Simulation summary

We ran PBEsol ΔSCF on r2SCAN+rVV10 geometries on an F atom (bonded to Al and Ru of the surface) of reacted HF (split into F (on Al and Ru) and H (on Ru)) on bare RuAl(110) (coverage 1.00 per nm²) (remark: not checked against measurements; other products may be lower) and found that its BE(F 1s) + Φ(adsorbate-free surface) − BE(F 1s, F bonded to H in HF gas) is -5.22 eV.
We ran PBEsol ΔSCF on r2SCAN+rVV10 geometries on an F atom (in C4F5; bonded to C; F-C 1.37 Å; one of 4 alike) of reacted hexafluorobutadiene (split into F (on Ir) and C4F5 (on Ir and O)) on Ir(111) with a quarter monolayer of O adsorbed at fcc hollows in a (2×2) pattern (adsorbate coverage of 0.98 per nm²) (remark: not checked against measurements; other products may be lower) and found that its F 1s binding energy shift relative to F bonded to C in gas-phase C4F6 (1.35 Å from its heavy neighbor), with the adsorbate-free surface's work function added is -2.72 eV.
We ran HSE06 ΔSCF on r2SCAN+rVV10 geometries on an F atom (in F4W; bonded to W; one of 3 alike) of reacted WF6 (split into F4W (on Al and O) and 2 × F (on Al)) on clean α-Al2O3(0001) (adsorbate coverage of 0.73 per nm²) (remark: not checked against measurements; other products may be lower; less sure, as electrons probably drifted into a level that the hole pulls down) and found that its chemical shift ΔEb of the fluorine 1s binding energy relative to fluorine bonded to tungsten in WF6 vapour is -2.94 eV.
We ran RPBE ΔSCF on r2SCAN+rVV10 geometries on an F atom (bonded to C, and to Ru of the surface; F-C 1.48 Å, F-surface Ru 2.24 Å) of intact adsorbed hexafluorobutadiene on bare Ru(0001) surface (adsorbate coverage of 0.99 per nm²) (remark: not checked against measurements) and found that its F 1s binding energy shift relative to F bonded to C in gas-phase C4F6 (1.31 Å from its heavy neighbor), with the adsorbate-free surface's work function added is -4.55 eV.
When an F atom (in C4F5; bonded to C; F-C 1.33 Å) of reacted octafluorocyclobutane (split into F (on Ti), C4F5 (on Ti) and 2 × F (on Si and Ti)) on bare C54-TiSi2(001) (coverage 0.64 per nm²) is calculated with r2SCAN ΔSCF on r2SCAN+rVV10 geometries (remark: not checked against measurements; the thin slab distorts; the surface is metastable, as it has a lower form; other products may be lower), the BE(F 1s) + Φ(adsorbate-free surface) − BE(F 1s, F bonded to C in C4F8 gas) is -3.86 eV, the F 1s initial-state shift vs. C-bound F in C4F8(g), adsorbate-free surface work function added is -1.37 eV and the final-state relaxation contribution to the F 1s chemical shift from fluorine bonded to carbon in the free C4F8 molecule, vacuum-referenced by adding the adsorbate-free surface's work function is -2.49 eV.
We ran HSE06 ΔSCF on r2SCAN+rVV10 geometries on an F atom (bonded to P; one of 5 alike) of intact adsorbed PF5 on hydroxylated α-cristobalite SiO2(101) (single silanols, 4.9 OH/nm²) (adsorbate coverage of 0.61 per nm²) (remark: not checked against measurements; at best metastable, as a reacted form is lower) and found that its F 1s XPS peak shift on the binding-energy scale (zero at F bonded to P in gas-phase PF5, with its heavy neighbor 1.54 Å away) is -2.21 eV.
We ran PBEsol ΔSCF on r2SCAN+rVV10 geometries on an F atom (in F6Mo; bonded to Mo, and to Ta of the surface; one of 4 alike) of reacted MoF6 (split into F5Mo (on N and Ta) and F (on Ta)) on distorted form of the adsorbate-free c-TaN(100) surface (adsorbate coverage of 0.65 per nm²) (remark: not checked against measurements; the thin slab distorts; the surface is metastable, as it has a lower form; the slab is probably too thin, so it may be 0.4 eV off; other products may be lower) and found that its BE(F 1s) + Φ(adsorbate-free surface) − BE(F 1s, F bonded to Mo in MoF6 gas) is -4.80 eV.
When an F atom (bonded to Si of the surface; F-surface Si 1.58 Å; one of 2 alike) of reacted NF3 (split into N (on Si) and 3 × F (on Si)) on bare Si(100) in the p(2×2) buckled-dimer reconstruction (adsorbate coverage of 0.85 per nm²) is calculated with HSE06 ΔSCF on r2SCAN+rVV10 geometries (remark: not checked against measurements; other products may be lower), the chemical shift ΔEb of the fluorine 1s binding energy relative to fluorine bonded to nitrogen in NF3 vapour is -3.67 eV.
When an F atom (bonded to Hf of the surface) of reacted ClF3 (split into ClF (with no bond to the surface) and 2 × F (on Hf)) on amorphous HfO2 bearing 6.7 OH groups per square nanometer (adsorbate coverage of 0.84 per nm²) is calculated with HSE06 ΔSCF on r2SCAN+rVV10 geometries (remark: not checked against measurements; one small patch, and a learned potential made the glass; other products may be lower), the ΔEB(F 1s) vs. the mean for inequivalent Cl-bound F in ClF3(g) is -5.03 eV.
We ran PBEsol ΔSCF on r2SCAN+rVV10 geometries on an F atom (bonded to Ta, and to Rh of the surface; one of 2 alike) of intact adsorbed TaF5 on bare Rh(111) surface (adsorbate coverage of 1.01 per nm²) (remark: not checked against measurements) and found that its F 1s binding energy shift relative to F bonded to Ta in gas-phase TaF5 (1.84 Å from its heavy neighbor), with the adsorbate-free surface's work function added is -4.08 eV.
We ran PBEsol ΔSCF on r2SCAN geometries on a pair made of a F atom occupying an O lattice site and the O vacancy in HfZrO4 (HZO) (space group #7) (polar orthorhombic phase, Hf and Zr in alternate (001) planes, charge -3, on the O site with 2 Hf at 2.04 to 2.13 Å and 1 Zr at 2.17 Å and the O site with 2 Zr at 2.04 to 2.16 Å and 1 Hf at 2.13 Å, atom: F with 1 Hf at 2.14 Å, 2 Zr at 2.23 to 2.27 Å and 6 O at 2.51 to 2.77 Å, part of the defect) (remark: such values missed their lab check, which had only other elements; less sure, as charge may have moved towards the hole) and found that its F 1s XPS chemical shift vs. F on the O site (q = +1) is -0.90 eV.
When an F atom (bonded to 2 Zr of the surface) of reacted F2 (split into 2 × F (on Zr)) on clean m-ZrO2(-111) (adsorbate coverage of 0.75 per nm²) is calculated with PBEsol ΔSCF on r2SCAN+rVV10 geometries (remark: not checked against measurements; other products may be lower), the BE(F 1s) − BE(F 1s, F bonded to F in F2 gas) is -7.13 eV.
We ran RPBE ΔSCF on r2SCAN+rVV10 geometries on an F atom (in CF2; bonded to C; one of 2 alike) of reacted CF3 (split into CF2 (on Co and Si) and F (on Si)) on clean Si-Co-Si trilayer-terminated CoSi2(111) (adsorbate coverage of 0.91 per nm²) (remark: not checked against measurements; other products may be lower) and found that its BE(F 1s) + Φ(adsorbate-free surface) − BE(F 1s, F bonded to H in HF gas) is -3.66 eV.
When an F atom (in a molecule with no bond to the surface; bonded to H; accepting an H bond from N, donating an H bond to N) of intact adsorbed HF on β-Si3N4 (0001) facet functionalized with NH2 at 6.0/nm² and NH at 6.0/nm² (adsorbate coverage of 0.67 per nm²) is calculated with r2SCAN ΔSCF on r2SCAN+rVV10 geometries (remark: not checked against measurements), the chemical shift ΔEb of the fluorine 1s binding energy relative to fluorine bonded to hydrogen in HF vapour is -5.36 eV, the initial-state component of the F 1s binding energy shift with respect to F bound to H in gaseous HF is -2.60 eV and the screening term in ΔEB(F 1s) relative to H-bound F in HF(g) is -2.76 eV.
We ran PBEsol ΔSCF on r2SCAN+rVV10 geometries on an F atom (bonded to B; one of 2 alike) of intact adsorbed BF3 on amorphous InGaZnO4 bearing 6.9 OH groups per square nanometer (adsorbate coverage of 0.86 per nm²) (remark: not checked against measurements; one small patch, and a learned potential made the glass; the surface is metastable, as it has a lower form; partly dissociated, with a bond stretched by over 18%; a bond of the surface opens) and found that its chemical shift ΔEb of the fluorine 1s binding energy relative to fluorine bonded to boron in BF3 vapour is -4.03 eV.
When an F atom (in F5Mo; bonded to Mo, and to W of the surface; one of 4 alike) of the adsorbed product of the step MoF6 → MoF5* + F* on bare W(110) (coverage 0.88 per nm²) is calculated with PBEsol ΔSCF on r2SCAN+rVV10 geometries (remark: not checked against measurements; the product may have lower forms), the BE(F 1s) + Φ(adsorbate-free surface) − BE(F 1s, F bonded to Mo in MoF6 gas) is -3.94 eV.
We ran PBEsol ΔSCF on r2SCAN+rVV10 geometries on an F atom (bonded to C, and to Ti of the surface; one of 2 alike) of intact adsorbed hexafluorobutadiene on clean (100) surface of TiN (adsorbate coverage of 0.86 per nm²) (remark: not checked against measurements; partly dissociated, with a bond stretched by over 18%; at best metastable, as a reacted form is lower) and found that its F 1s binding energy shift relative to F bonded to C in gas-phase C4F6 (1.31 Å from its heavy neighbor), with the adsorbate-free surface's work function added is -6.44 eV.
When F on O's site next to a vacancy of In in bixbyite In2O3 (space group Ia-3) (charge -2, on the In site with 6 O at 2.18 Å, atom: F with 3 In at 2.15 to 2.35 Å and 2 O at 2.71 Å, part of the defect) is calculated with HSE06 ΔSCF on r2SCAN geometries (remark: such values missed their lab check, which had only other elements), the F 1s XPS chemical shift vs. F on the O site (q = +1) is -1.56 eV.
When an F atom (bonded to W; one of 4 alike) of intact adsorbed WF6 on Mo(110) with half a monolayer of O adsorbed at three-fold hollows in a (2×1) pattern (adsorbate coverage of 0.89 per nm²) is calculated with PBEsol ΔSCF on r2SCAN+rVV10 geometries (remark: not checked against measurements), the BE(F 1s) + Φ(adsorbate-free surface) − BE(F 1s, F bonded to W in WF6 gas) is -3.81 eV.
We ran r2SCAN ΔSCF on r2SCAN+rVV10 geometries on an F atom (bonded to Ti of the surface) of reacted MoF6 (split into F5Mo (on O and Ti) and F (on Ti)) on clean (101)-oriented anatase-type TiO2 surface (adsorbate coverage of 0.86 per nm²) (remark: not checked against measurements; other products may be lower) and found that its chemical shift ΔEb of the fluorine 1s binding energy relative to fluorine bonded to molybdenum in MoF6 vapour is -3.68 eV, its initial-state component of the F 1s binding energy shift with respect to F bound to Mo in gaseous MoF6 is -2.18 eV and its screening term in ΔEB(F 1s) relative to Mo-bound F in MoF6(g) is -1.50 eV.
When the Ca vacancy in CaF2 (calcium fluoride) (space group #225) (charge -2, atom: F with 3 Ca at 2.25 Å, 2.6 Å from the defect) is calculated with PBEsol ΔSCF on r2SCAN geometries (remark: such values missed their lab check, which had only other elements), the ΔBE(F 1s) vs. defect-free bulk is -1.56 eV.
We ran PBEsol ΔSCF on r2SCAN geometries on Al on Ga's site next to F on N's site in wurtzite GaN (space group P63mc) (charge +2, atom: F with 1 Al at 1.88 Å and 3 Ga at 2.31 to 2.41 Å, part of the defect) (remark: such values missed their lab check, which had only other elements) and found that its F 1s XPS chemical shift vs. F on the N site (q = +2) is 0.43 eV.